Simulation summary

With detailed balance with unit sticking on optB88-vdW//rev-vdW-DF2, we obtain for the CH3Cl/Rh(211) adsorption system (remark: the same calculation in rev-vdW-DF2 missed its lab check on binding energies) a log10 of the desorption rate constant in s⁻¹ (200 °C) of 6.4, a log10 of the desorption rate constant in s⁻¹ (300 °C) of 7.9 and a log10 of the desorption rate constant in s⁻¹ (400 °C) of 8.8.
Calculations on SiH3Cl adsorbed on Si-terminated TiSi2(111) (Strukturbericht C54) with detailed balance with unit sticking on optB88-vdW//rev-vdW-DF2 (remark: the same calculation in rev-vdW-DF2 missed its lab check on binding energies; a pose with a barely broken bond is lower; some starts fell apart, so it may be short-lived) yield a log10 of the desorption rate constant in s⁻¹ (200 °C) of 11.6, a log10 of the desorption rate constant in s⁻¹ (300 °C) of 12.0 and a log10 of the desorption rate constant in s⁻¹ (400 °C) of 12.3.
Calculations on Al(C2H5)2F on Al-terminated RuAl(100) with detailed balance with unit sticking on rev-vdW-DF2 (remark: this method missed its lab check on binding energies) yield a log10 of the desorption rate constant in s⁻¹ (200 °C) of -2.6, a log10 of the desorption rate constant in s⁻¹ (300 °C) of 1.1 and a log10 of the desorption rate constant in s⁻¹ (400 °C) of 3.7.
With detailed balance with unit sticking on RPBE//rev-vdW-DF2, we obtain for the IrCl(CO)3/Ir(111) adsorption system (remark: the same calculation in rev-vdW-DF2 missed its lab check on binding energies) a log10 of the desorption rate constant in s⁻¹ (200 °C) of 2.3, a log10 of the desorption rate constant in s⁻¹ (300 °C) of 5.0 and a log10 of the desorption rate constant in s⁻¹ (400 °C) of 6.9.
With detailed balance with unit sticking on rev-vdW-DF2, we obtain for PhEt adsorbed on Mo(321) (PhEt: ethylbenzene) (remark: this method missed its lab check on binding energies) a log10 of the desorption rate constant in s⁻¹ (200 °C) of -10.0, a log10 of the desorption rate constant in s⁻¹ (300 °C) of -5.0 and a log10 of the desorption rate constant in s⁻¹ (400 °C) of -1.6.
With detailed balance with unit sticking on optB88-vdW//rev-vdW-DF2, we obtain for the CH3CH2CH3/Ru(10-11) adsorption system (remark: the same calculation in rev-vdW-DF2 missed its lab check on binding energies) a log10 of the desorption rate constant in s⁻¹ (200 °C) of 9.9, a log10 of the desorption rate constant in s⁻¹ (300 °C) of 10.8 and a log10 of the desorption rate constant in s⁻¹ (400 °C) of 11.4.
Calculations on IrF5/IrAl(110) with mixed Al/Ir termination with detailed balance with unit sticking on optB88-vdW//rev-vdW-DF2 (remark: the same calculation in rev-vdW-DF2 missed its lab check on binding energies; some starts fell apart, so it may be short-lived) yield a log10 of the desorption rate constant in s⁻¹ (200 °C) of -47.4, a log10 of the desorption rate constant in s⁻¹ (300 °C) of -35.8 and a log10 of the desorption rate constant in s⁻¹ (400 °C) of -27.7.
Calculations on HCHO adsorbed on Al-terminated γ-TiAl(110) with detailed balance with unit sticking on optB88-vdW//rev-vdW-DF2 (remark: the same calculation in rev-vdW-DF2 missed its lab check on binding energies) yield a log10 of the desorption rate constant in s⁻¹ (200 °C) of -5.6, a log10 of the desorption rate constant in s⁻¹ (300 °C) of -1.6 and a log10 of the desorption rate constant in s⁻¹ (400 °C) of 1.2.
With detailed balance with unit sticking on r²SCAN+rVV10//rev-vdW-DF2, we obtain for the CH3F–MoSi2(110) adsorption system (tetragonal substrate, molybdenum/silicon surface termination) (remark: the same calculation in rev-vdW-DF2 missed its lab check on binding energies) a log10 of the desorption rate constant in s⁻¹ (200 °C) of 10.1, a log10 of the desorption rate constant in s⁻¹ (300 °C) of 10.8 and a log10 of the desorption rate constant in s⁻¹ (400 °C) of 11.3.
With detailed balance with unit sticking on rev-vdW-DF2, we obtain for C2H2 on Si-terminated NiSi2(111) (remark: this method missed its lab check on binding energies) a log10 of the desorption rate constant in s⁻¹ (200 °C) of -2.3, a log10 of the desorption rate constant in s⁻¹ (300 °C) of 1.1 and a log10 of the desorption rate constant in s⁻¹ (400 °C) of 3.5.
Calculations on CH3N(CH3)CH2CHNCH3 adsorbed on Ni/Si-terminated NiSi(111) with detailed balance with unit sticking on rev-vdW-DF2 (remark: this method missed its lab check on binding energies) yield a log10 of the desorption rate constant in s⁻¹ (200 °C) of -8.3, a log10 of the desorption rate constant in s⁻¹ (300 °C) of -3.4 and a log10 of the desorption rate constant in s⁻¹ (400 °C) of 0.1.
With detailed balance with unit sticking on r²SCAN+rVV10//rev-vdW-DF2, we obtain for MoOI2 adsorbed on Si-terminated Mo3Si(110) (remark: the same calculation in rev-vdW-DF2 missed its lab check on binding energies) a log10 of the desorption rate constant in s⁻¹ (200 °C) of -29.8, a log10 of the desorption rate constant in s⁻¹ (300 °C) of -21.2 and a log10 of the desorption rate constant in s⁻¹ (400 °C) of -15.3.
Calculations on TaH3Cp2 adsorbed on Si-terminated TaSi2(10-12) with detailed balance with unit sticking on optB88-vdW//rev-vdW-DF2 (remark: the same calculation in rev-vdW-DF2 missed its lab check on binding energies) yield a log10 of the desorption rate constant in s⁻¹ (200 °C) of 3.2, a log10 of the desorption rate constant in s⁻¹ (300 °C) of 5.7 and a log10 of the desorption rate constant in s⁻¹ (400 °C) of 7.4.
With detailed balance with unit sticking on rev-vdW-DF2, we obtain for Hdmap adsorbed on Al/Ni-terminated NiAl(110) (Hdmap: 1-dimethylamino-2-propanol) (remark: this method missed its lab check on binding energies) a log10 of the desorption rate constant in s⁻¹ (200 °C) of 6.5, a log10 of the desorption rate constant in s⁻¹ (300 °C) of 8.4 and a log10 of the desorption rate constant in s⁻¹ (400 °C) of 9.7.
Calculations on TaBr5 on Al-terminated Al3Ta(110) with detailed balance with unit sticking on rev-vdW-DF2 (remark: this method missed its lab check on binding energies) yield a log10 of the desorption rate constant in s⁻¹ (200 °C) of -6.8, a log10 of the desorption rate constant in s⁻¹ (300 °C) of -2.7 and a log10 of the desorption rate constant in s⁻¹ (400 °C) of 0.3.
With detailed balance with unit sticking on rev-vdW-DF2, we obtain for ZnF2 adsorbed on W(110) (remark: this method missed its lab check on binding energies; an adsorbate has partly split; some starts fell apart, so it may be short-lived) a log10 of the desorption rate constant in s⁻¹ (200 °C) of -13.0, a log10 of the desorption rate constant in s⁻¹ (300 °C) of -8.1 and a log10 of the desorption rate constant in s⁻¹ (400 °C) of -4.8.
With detailed balance with unit sticking on rev-vdW-DF2, we obtain for SiH3Cl/CoSi2(110) with mixed Co/Si termination (remark: this method missed its lab check on binding energies; some starts fell apart, so it may be short-lived) a log10 of the desorption rate constant in s⁻¹ (200 °C) of 11.3, a log10 of the desorption rate constant in s⁻¹ (300 °C) of 11.9 and a log10 of the desorption rate constant in s⁻¹ (400 °C) of 12.3.
Calculations on SiH3N(C(CH3)(NCH3))(CH3) adsorbed on Ni-terminated δ-Ni2Si(100) (axes b < a < c) with detailed balance with unit sticking on RPBE//rev-vdW-DF2 (remark: the same calculation in rev-vdW-DF2 missed its lab check on binding energies; some starts fell apart, so it may be short-lived) yield a log10 of the desorption rate constant in s⁻¹ (200 °C) of 4.5, a log10 of the desorption rate constant in s⁻¹ (300 °C) of 7.2 and a log10 of the desorption rate constant in s⁻¹ (400 °C) of 9.0.